First-principles data

Calculations on a neutral As-on-Pd antisite (next to 3 As, 8 Pd and 1 Pt) in PtPd8As2 in No. 2 (33-atom cell, from the pure elements) with DFT (PBEsol) yield a defect formation energy of 0.03 eV. Calculations on a neutral P interstitial in CaPt3P in I4mm (25-atom cell, from the pure elements) with TM (remark: doubtful: it includes the strain energy of another functional's geometry) yield a defect formation energy of 1.39 eV. With SevenNet-l3i5 (machine-learned potential), we obtain for Te4O9 in R-3 (remark: doubtful: it includes the strain energy of another functional's geometry) an energy of formation of -0.95 eV per atom. With HSE06+D3(BJ), we obtain for an As atom occupying a Se lattice site (next to 2 Pd and 1 Sn) in PdSnSe4 in No. 12 (1 in 24) a substitution energy of 0.88 eV. With r2SCAN+SOC, we obtain for the (010) surface of Cd2HgSSe2 in No. 36 (7.4 Å film) (remark: doubtful: it includes the strain energy of another functional's geometry) a surface energy of 0.27 J/m². With HISS, we obtain for a slab model of the (010) surface of Ni2SnSb (about 10 Å thick (on the ordered crystal's own axes), with Ge for the outermost Sn) (remark: doubtful: the k-mesh, or the interpolation on it, may be too coarse) a work function of 4.65 eV. Calculations on ZnHg2Te3 in No. 36 with DFT (r2SCAN) yield a volume of 33.0 Å³ per atom. Calculations on the (110) surface of Sr4CaO5 in I4/m (22.6 Å film) with vdW-DF (remark: doubtful: it includes the strain energy of another functional's geometry) yield a surface energy of 1.10 J/m². Calculations on La substituting for Sr in SrPdAg4 in F-43m (1 in 4) with DFT (r2SCAN) (remark: doubtful: the average over energy may be far from the value at the Fermi level itself, and can even change the other way) yield a density of states within about 0.4 eV of the Fermi level of 0.325 states/eV per atom. Calculations on the (001) surface of Ti2NbAl9 in No. 71 (5.7 Å film) with hybrid DFT (HSE06) (remark: doubtful: it includes the strain energy of another functional's geometry) yield a surface energy of 2.01 J/m². With MACE-MPA-0 (machine-learned potential), we obtain for Fe substituting for Sn in stannite Cu2HgSnSe4 in I-42m (1 in 4) a substitution energy of 0.88 eV. Calculations on NaAcPb2S4 in No. 119 with DFT (PBEsol) yield a hole mass (harmonic mean over directions) of 0.321 m_e. Calculations on the (11-20) surface of NiCu5 in P-3m1 (5.0 Å film) with HSE12s (remark: doubtful: it includes the strain energy of another functional's geometry) yield a surface energy of 1.37 J/m². Calculations on the (001) surface of NiCu8 in No. 139 (5.3 Å film) with hybrid DFT (HSE06) (remark: doubtful) yield a density of states within about 0.2 eV of the Fermi level of 0.276 states/eV per atom. Calculations on RbAgHgSe2 in No. 119 with hybrid DFT (HSE06) yield a calculated band gap of 0.95 eV. Calculations on NbMoAl2 in P4mm with HISS yield a density of states within about 0.4 eV of the Fermi level of 0.459 states/eV per atom, a shear modulus (Hill average) of 65.24 GPa, a Young's modulus (Hill average) of 172.9 GPa, a Poisson's ratio (Hill average) of 0.325, a longitudinal speed of sound in a polycrystal of 6.343 km/s and a transverse speed of sound in a polycrystal of 3.228 km/s.